Compound	Symmetry	Functional	Remark	Result
Ti₂CuAs₃ (titanium copper arsenide)	P4̄m2, #115	DFT-r2SCAN	-	wavelength (dip in reflectance) 550 nm; reflectance (dip in reflectance) 46 %
ordered Hf₀.₂Ti₀.₈Fe	P4/mmm, #123	DFT-r2SCAN	-	states at the Fermi level per eV per atom of its element (Hf 5d) 0.16; states at the Fermi level per eV per atom of its element (Ti 3d) 0.16; states at the Fermi level per eV per atom of its element (Fe 3d) 0.12
La₆Bi₂Te₃Se	C2/m, #12	r2SCAN+rVV10	metallic, and in good metals electrons carry most of the heat	bulk over shear modulus 1.92; longitudinal sound speed 3.77 km/s; transverse sound speed 2.09 km/s; mean sound speed 2.33 km/s; Debye temperature 215 K; minimum lattice thermal conductivity 0.42 W/(m K)
TiRhIrGa intermetallic	F4̄3m, #216	DFT-r2SCAN	-	electrons per atom (filled shells, Ti 3d) 2.7; band centre from the Fermi level (filled shells, Ti 3d) -3.39 eV; electrons per atom (filled shells, Rh 4d) 8.3; band centre from the Fermi level (filled shells, Rh 4d) -3.55 eV; electrons per atom (filled shells, Ir 5d) 8.0; band centre from the Fermi level (filled shells, Ir 5d) -3.82 eV
Ba₂CaBiO₅ (barium calcium bismuth oxide)	Cmc2₁, #36	DFT-HSE06	-	computed band gap 0.00 eV
CuMn₄PaS₈ (copper manganese protactinium sulfide)	R3m, #160	DFT-r2SCAN	-	volume 19.9 Å³ per atom
Li₂PuMo₂O₁₀ (lithium plutonium molybdenum oxide)	P1̄, #2	r2SCAN shifted to the HSE06 gap	-	refractive index at 589 nm (at 24° from a) 1.91; refractive index at 589 nm (at 37° from b) 1.94; refractive index at 589 nm (at 27° from c) 2.00
LaMg3Rh	P21/m	DFT-r2SCAN	-	bulk modulus 49 GPa